DFT results

At the LDA (VWN) level, Ge4SeTe3 [Pm] shows a computed band gap of 0.3 eV.

According to r2SCAN+D3(BJ), trigonal YSiTe₃ [P3̄1m] has a computed smallest direct gap of 1.329 eV.